a (01-12)-oriented barium orthoborate surface in R-3c, #167 (outermost layer O, subsurface Ba) was studied in r²SCAN, where its offset of occupied surface levels above the VB edge equals 0.52 eV and its direction-averaged surface stress (tensile positive) equals 0.3 N/m.

The (110) surface of Sr2ScGaO5 in Ima2 (ending in half a plane of Sc over SrO) was studied in r²SCAN, where its mean E_surf equals 1.37 J/m², its offset of occupied surface levels above the VB edge equals 0.21 eV, its onset of empty surface states below the bulk CB edge equals 1.10 eV and its half the trace of the mean surface stress tensor (tensile positive) equals -0.2 N/m.

A vacancy of P next to interstitial H in zinc-blende GaP in F-43m was studied in r²SCAN (remark: v_P–H_i(-2) can rearrange into a lower defect; v_P–H_i can rearrange into a lower defect), where its E(-1/-2) - E_VBM equals 1.40 eV.

Within HSE, a random substitutional alloy of ZnIn2SeTe3 in I-4, #82 is found to have a calculated bandgap of 1.62 eV.

a (01-12)-oriented Chevrel-phase Mo6SrS8 surface (outermost layer a half-occupied layer of S, subsurface Mo) was studied in r²SCAN, where its direction-averaged surface stress (tensile positive) equals 0.6 N/m.

Within r²SCAN with HSE06 band edges, interstitial H in KAu(IO3)4 in C2 (remark: further charges may be stable) is found to have a number of singly occupied orbitals in the +1 charge state of 0.00 and a number of singly occupied orbitals in the 0 charge state of 1.

Within r²SCAN, a (0001)-oriented GaAuHf surface in P-6m2, #187 (outermost layer Au, subsurface Ga) is found to have an electron work function of 4.94 eV.

Within r²SCAN, a (010)-oriented dicobalt arsenide surface in Amm2, #38 (outermost layer Co, subsurface As) is found to have a m_loc of the uppermost Co sites of 1.40 μ_B.

The (10-11) surface of Ag2NiCr3Se8 in R-3m (ending in Cr over Ag) was studied in r²SCAN, where its electron work function equals 3.69 eV.

a (110)-oriented BiCa2O4 surface in Fd-3m, #227 (outermost layer a half-occupied layer of CaO2, subsurface CaBiO2) was studied in r²SCAN, where its direction-averaged surface stress (tensile positive) equals 0.4 N/m.

a (010)-oriented V3BiO9 surface in C2221, #20 (outermost layer 2 O, subsurface 2 V) was studied in r²SCAN, where its surface energy γ equals 0.20 J/m².

ScSiTe3 in P-31m, #162 was studied in HSE, where its calculated electronic band gap of a single layer equals 1.35 eV.

Within DD-RSH-CAM, interstitial Se in Ba2OSe in Pmn21 (remark: further charges may be stable) is found to have an E(0/-2) - E_VBM of 2.40 eV and an E_CBM - E(0/-2) of 1.23 eV.

a (010)-oriented AgLa2F8 surface in C2/m, #12 (outermost layer F, subsurface La) was studied in r²SCAN, where its m_loc of the uppermost Ag sites equals 0.57 μ_B.

The (10-1) surface of HgSn3SbP in P21/m (ending in Hg over Sn) was studied in r²SCAN+rVV10, where its surface energy γ equals 0.43 J/m².

The O self-interstitial (O_i) in α-vanadium(V) oxide was studied in r²SCAN+rVV10 with HSE06 band edges (remark: further charges may be stable), where its E(0/-2) - E_VBM equals 2.63 eV and its E_CBM - E(0/-2) equals 0.63 eV.

A Hf–Cl defect pair (Hf_Zr–Cl_O) in m-zirconium dioxide was studied in r²SCAN, where its binding energy ((Cl_O–Hf_Zr)⁺¹ formed from Cl_O⁺¹ + Hf_Zr⁰, positive if bound) equals 0.01 eV and its binding energy ((Cl_O–Hf_Zr)⁰ formed from Cl_O⁰ + Hf_Zr⁰, positive if bound) equals 0.01 eV.

Within HSE, a H–N defect pair (H_i–N_O) in anatase (titania) (remark: shallow levels aren't counted) is found to have a most negative thermodynamically stable charge state of 0 e.

A substitutional Mg impurity at the Sc site (Mg_Sc) in Sc6TeO12 in R-3, #148 was studied in r²SCAN with HSE06 band edges (remark: further charges may be stable), where its E(0/-1) - E_VBM equals 1.18 eV and its E_CBM - E(0/-1) equals 4.22 eV.

The (110) surface of YAgSe2 in P-421m (ending in half a plane of Ag over Se, from the bulk band edges) was studied in r²SCAN, where its CBM depth below vacuum equals 4.24 eV.

Within r²SCAN+rVV10 with HSE06 band edges, the H interstitial (H_i) in SnCdAg2Se2S2 in Fmm2, #42 is found to have an E(+1/0) - E_VBM of 0.89 eV and an E_CBM - E(+1/0) of 0.02 eV.

Within r²SCAN, a neutral N monovacancy (V_N) in AlIn3N4 in Cm, #8 (2a site (0.43, 0, 0.1), N-rich conditions) is found to have an unrelaxed formation energy E_f of 0.80 eV.

Within r²SCAN, the (010) surface of Co6Ge2B in Amm2 (ending in Co over Ge) is found to have a m_loc of the uppermost Co sites of 1.82 μ_B.

palladium sulfite in P21/m, #11 was studied in r²SCAN+rVV10, where its E_exfol equals 19.0 meV Å⁻², its E_exfol/atom equals 61 meV/atom, its monolayer ionization energy equals 7.21 eV and its electron affinity of an isolated layer equals 5.88 eV.

Within r²SCAN with HSE06 band edges, a substitutional F impurity at the S site (F_S) in IrBiS in P213, #198 is found to have an E(+1/0) - E_VBM of 1.17 eV, an E_CBM - E(+1/0) of 0.23 eV, an E(0/-1) - E_VBM of 1.21 eV and an E_CBM - E(0/-1) of 0.19 eV.

a (110)-oriented Zn2AuCa5 surface in I4/mcm, #140 (outermost layer 2 Ca, subsurface Ca2Au2 and, on the other side, outermost layer Zn, subsurface Ca4Zn2) was studied in r²SCAN, where its mean E_surf equals 0.73 J/m² and its half the trace of the mean surface stress tensor (tensile positive) equals 0.3 N/m.

A neutral Tm monovacancy (V_Tm) in Tm2BaO4 in Pnma, #62 (Wyckoff position 4c at (0.07, 0.25, 0.39), Tm-rich limit) was studied in r²SCAN, where its ΔEf equals 13.27 eV.

Within HSE, a (110)-oriented Sn2Mg3O7 surface in Cmc21, #36 (outermost layer O, subsurface Mg and O, from the bulk band edges) is found to have an ionization potential (IP) of 7.86 eV.

Within r²SCAN+U+rVV10, VCaCl4 in C2/m, #12 is found to have a shortest V–Cl distance of 2.50 Å and a shortest Ca–Cl distance of 2.69 Å.

Within r²SCAN, a Se–C defect pair (Se_S–C_S) in 2H-molybdenum disulphide is found to have a binding energy ((C_S–Se_S)⁰ formed from C_S⁰ + Se_S⁰, positive if bound) of 0.11 eV.

Within r²SCAN+rVV10, a neutral Te monovacancy (V_Te) in TeSe in P1, #1 (1a site (0, 0, 0), Te-rich conditions) is found to have a ΔEf of 1.25 eV.

Within r²SCAN+rVV10, a random substitutional alloy of LaTe0.5Bi0.5 in Fm-3m, #225 is found to have a cell volume per atom of 35.0 Å3/atom.